At the optB86b-vdW on r2SCAN geometries level, dissolved Ga in RhSi (space group Pnma) (rich limits from the elemental reference phases or the onset of spontaneous vacancy formation, neglecting secondary compound phases) (remark: the same calculation in r2SCAN missed its lab check) shows an activation energy for Si-vacancy-mediated diffusion at equilibrium under Rh-rich conditions, referenced to the most stable site of 2.29 eV and an equilibrium E$_{a}$ for Si-vacancy-assisted diffusion from the ground-state site, Si-rich of 3.86 eV.

At the PBEsol on r2SCAN geometries level, dissolved Be in TiSi$_{2}$ (space group Fddd) (rich limits from the elemental reference phases or the onset of spontaneous vacancy formation, neglecting secondary compound phases) (remark: the same calculation in r2SCAN missed its lab check) shows an activation energy for Si-vacancy-mediated diffusion at equilibrium under Ti-rich conditions, referenced to the most stable site of 2.58 eV and an equilibrium E$_{a}$ for Si-vacancy-assisted diffusion from the ground-state site, Si-rich of 3.94 eV.

According to optB86b-vdW on r2SCAN geometries, dissolved Pd in CoSi2 (space group Fm-3m) (rich limits set by the pure elements or spontaneous vacancies, ignoring other compounds) (remark: the same calculation in r2SCAN missed its lab check; this route is in doubt) has an activation energy for Si-vacancy-mediated diffusion at equilibrium under Co-rich conditions, referenced to the most stable site of 2.91 eV and an equilibrium E$_{a}$ for Si-vacancy-assisted diffusion from the ground-state site, Si-rich of 4.92 eV.

According to optB86b-vdW on r2SCAN geometries, dissolved Ga in IrSi (space group Pnma) (rich limits from the elemental reference phases or the onset of spontaneous vacancy formation, neglecting secondary compound phases) (remark: the same calculation in r2SCAN missed its lab check) has an activation energy for Si-vacancy-mediated diffusion at equilibrium under Ir-rich conditions, referenced to the most stable site of 3.18 eV and an equilibrium E$_{a}$ for Si-vacancy-assisted diffusion from the ground-state site, Si-rich of 5.56 eV.

According to RPBE on r2SCAN geometries, dissolved Ca in NiSi2 (space group Fm-3m) (rich limits set by the pure elements or spontaneous vacancies, ignoring other compounds) (remark: the same calculation in r2SCAN missed its lab check) has an activation energy for Si-vacancy-mediated diffusion at equilibrium under Ni-rich conditions, referenced to the most stable site of 0.77 eV and an equilibrium E$_{a}$ for Si-vacancy-assisted diffusion from the ground-state site, Si-rich of 1.24 eV.